* a-InGaO (In:Ga = 1:1), O atom (of those within 4 Å) whose 1s level changes most at an O vacancy holding one H (charge +1): r2SCAN ΔSCF (remark: not checked against measurements; a learned potential made the glass; without the cell's charged background, about 0.2 eV higher per unit of positive charge; some sites include a lasting rearrangement of the glass) mean O 1s core-level binding-energy shift over 12 sites (relative to the O mean in the defect-free film) 0.04 eV, O 1s core-level binding energy shift relative to the O average in the defect-free film (minimum over 12 sites) -0.32 eV, shift in O 1s core-electron binding energy (ΔCEBE) from the O average of the film without defects, maximum of 12 sites 0.57 eV
* low-cristobalite SiO2 (101) facet carrying trimethylsilyloxy groups at 2.4/nm² and OH at 2.4/nm², O atom (in a molecule with no bond to the surface; bonded to C; accepting an H bond from O) of intact adsorbed HCOOH, coverage 0.61 per nm²: PBEsol ΔSCF on r2SCAN+rVV10 geometries (remark: not checked against measurements; one of several forms of this termination; at best metastable, as a reacted form is lower) O 1s XPS chemical shift referenced to the O atom bonded to C in the free HCOOH molecule -1.44 eV
* amorphous Ga2O3, O atom (of a hydroxyl; neighbours Ga at 1.88 Å (which has 4 O), Ga at 1.99 Å (5 O); H at 0.983 Å; 0.98 Å from the defect) at interstitial H (charge +1; as a hydroxyl; nearest metals Ga at 2.4 Å, Ga at 2.5 Å, Ga at 2.7 Å, Ga at 3.1 Å and Ga at 3.3 Å): r2SCAN ΔSCF (remark: a learned potential made the glass; includes a lasting rearrangement of the glass; without the cell's charged background, about 0.2 eV higher per unit of positive charge) O 1s core-level shift (CLS) from the mean O binding energy in the pristine film 1.25 eV
* low-density amorphous InGaZnO4 (5.53 g/cm³), O atom (neighbours Ga at 1.94 Å (which has 5 O), Zn at 2.01 Å (4 O), In at 2.12 Å (5 O), In at 2.20 Å (5 O); 3.3 Å from the defect) at interstitial H (charge -1; as H on metal; nearest metals Zn at 1.6 Å, Zn at 1.7 Å, In at 3.2 Å, In at 3.4 Å and Zn at 3.4 Å): r2SCAN ΔSCF (remark: not checked against measurements; a learned potential made the glass; usually not the lowest form at this charge; without the cell's charged background, about 0.2 eV higher per unit of positive charge) O 1s core-level shift (CLS) from the mean O binding energy in the pristine film -0.05 eV
* non-crystalline In–Ga–Zn oxide with [In]:[Ga]:[Zn] = 1:3:6, O atom (neighbours Zn at 1.90 Å (which has 3 O), Ga at 1.93 Å (4 O), Zn at 1.95 Å (4 O), Zn at 2.21 Å (4 O); 2.63 Å from the defect) at an O vacancy holding one H (charge +1; as H on metal; the missing O was bonded to 1 Ga and 3 Zn; nearest metals Ga at 1.7 Å, Zn at 2.1 Å, Zn at 2.4 Å, Zn at 2.8 Å and Zn at 3.3 Å): LAK ΔSCF on r2SCAN geometries (remark: not checked against measurements; a learned potential made the glass; without the cell's charged background, about 0.2 eV higher per unit of positive charge) O 1s core-level shift (CLS) from the mean O binding energy in the pristine film 0.25 eV
* bare MgO(100), O atom (in C2H3O2; bonded to C, and to Mg of the surface; accepting an H bond from O; one of 2 alike) of reacted acetic acid (split into C2H3O2 (on Mg) and H (on O)), coverage 0.71 per nm²: PBEsol ΔSCF on r2SCAN+rVV10 geometries (remark: not checked against measurements; other products may be lower) O 1s XPS chemical shift referenced to the O atom bonded to C in the free AcOH molecule -2.12 eV
* non-crystalline In–Ga–Zn oxide with [In]:[Ga]:[Zn] = 2:1:1, O atom (of a hydroxyl; neighbours In at 2.13 Å (which has 6 O), In at 2.18 Å (6 O), In at 2.51 Å (5 O); H at 1.004 Å; 1.0 Å from the defect) at interstitial H (charge -1; as a hydroxyl; nearest metals In at 2.8 Å, In at 2.8 Å, In at 2.9 Å, In at 3.0 Å and In at 3.1 Å): r2SCAN ΔSCF (remark: a learned potential made the glass; it may ionize in a larger cell; metals trap two of the electrons, and in HSE06 such forms are almost never as stable as charge +1; includes a lasting rearrangement of the glass; without the cell's charged background, about 0.2 eV higher per unit of positive charge) O 1s core-level shift (CLS) from the mean O binding energy in the pristine film 0.75 eV
* wurtzite ZnO (space group P63mc), Sb on Zn's site, charge +3, atom: O with 1 Sb at 1.93 Å and 3 Zn at 2.08 to 2.16 Å, 1.9 Å from the defect: r2SCAN ΔSCF (remark: such values missed their lab check) O 1s XPS chemical shift relative to the defect-free host 2.30 eV, initial-state O 1s binding-energy shift with respect to the pristine crystal 2.42 eV, ΔE_B(O 1s) due to final-state effects (vs. the pristine host) -0.12 eV
* stack of HfO2 (monoclinic, (010) orientation) between TiN(001) electrodes with its oxygen content raised by 7.5 atoms/nm², O atom (bonded to 1 Ti at 1.78 Å and 1 Hf at 1.96 Å with an angle of 127°; 1.6 Å into the monoclinic HfO2(010) from the electrode's outer plane) in a stack: r2SCAN ΔSCF (remark: atoms' shifts narrowly missed their lab check; one small model of the interface; the shift's zero is unsure by a few tenths of an eV) core-level shift (CLS) of O 1s from its mean binding energy in (010)-oriented monoclinic HfO2 between 3 and 5.5 Å from the metal -1.22 eV
* SiO2 on Si(111), O atom (bonded to 2 Si at 1.60 Å with an angle of 134°; 3.0 Å from the defect's centre; 5.2 Å into the amorphous SiO2 from the interface) at interstitial H (charge -1; 6.0 Å into the amorphous SiO2 from the interface) in a stack: r2SCAN ΔSCF on HSE06 geometries (remark: atoms' shifts narrowly missed their lab check; one small model of the interface) core-level shift (CLS) of O 1s from its mean binding energy inside the pristine (defect-free) amorphous SiO2 -0.84 eV
* amorphous InGa3Zn2O8 with an amorphous HfO2 overlayer, O atom (bonded to 4 Hf at 2.11 to 2.33 Å; 6.0 Å into the amorphous HfO2 from the interface) in a stack: HSE06 ΔSCF (remark: atoms' shifts narrowly missed their lab check; one small model of the interface; includes this model's interface dipole) O 1s CLS vs. mean BE inside a-InGa3Zn2O8 -1.13 eV
* clean (001)-oriented C54 TiSi2 surface, O atom (bonded to O, and to Ti of the surface) of intact adsorbed O2, coverage 0.64 per nm²: r2SCAN ΔSCF on r2SCAN+rVV10 geometries (remark: not checked against measurements; the thin slab distorts; the surface is metastable, as it has a lower form; at best metastable, as a reacted form is lower) shift in O 1s core ionisation energy (binding energy plus adsorbate-free surface work function) relative to oxygen attached to 2 H in H2O gas -4.96 eV, O 1s BE shift due to initial-state effects, relative to O with bonds to 2 H in H2O vapor, with the adsorbate-free surface's WF added 0.89 eV, O 1s binding-energy shift due to final-state effects, relative to oxygen bonded to 2 hydrogen atoms in gaseous H2O, after adding the work function of the surface without adsorbates -5.85 eV
* SiO2/Si0.75Ge0.25(001) strained to Si, O atom (bonded to 1 H at 0.96 Å and 1 Si at 1.61 Å with an angle of 121°; 5.3 Å into the amorphous SiO2 from the interface) in a stack: r2SCAN ΔSCF on HSE06 geometries (remark: atoms' shifts narrowly missed their lab check; one small model of the interface; the alloy is an ordered stand-in) O 1s CLS vs. mean BE inside a-SiO2 -0.18 eV
* a-InZnO (In:Zn = 5:1), O atom (neighbours In at 2.06 Å (which has 5 O), In at 2.10 Å (5 O), In at 2.18 Å (5 O)), defect-free, quenched sample 2: r2SCAN ΔSCF (remark: not checked against measurements; a learned potential made the glass) O 1s core-level shift (CLS) from the mean O binding energy in the pristine film -0.22 eV
* amorphous In-Zn oxide (In:Zn = 1:1), O atom (neighbours In at 2.03 Å (which has 5 O), In at 2.07 Å (6 O), In at 2.14 Å (6 O); 3.11 Å from the defect) at an O vacancy holding one H (charge +1; as H on metal; the missing O was bonded to 3 In and 1 Zn; nearest metals In at 2.0 Å, In at 2.3 Å, In at 2.5 Å, Zn at 2.6 Å and Zn at 2.6 Å): HSE06 ΔSCF on r2SCAN geometries (remark: not checked against measurements; a learned potential made the glass; without the cell's charged background, about 0.2 eV higher per unit of positive charge) O 1s core-level shift (CLS) from the mean O binding energy in the pristine film -0.28 eV
* Mo(110), with half a layer of O in threefold hollows (2×1), O atom (bonded to C) of intact adsorbed CO, coverage 0.89 per nm²: RPBE ΔSCF on r2SCAN+rVV10 geometries (remark: not checked against measurements) O 1s binding energy plus the adsorbate-free surface's work function minus the 1s binding energy of O bonded to C in gaseous CO -6.31 eV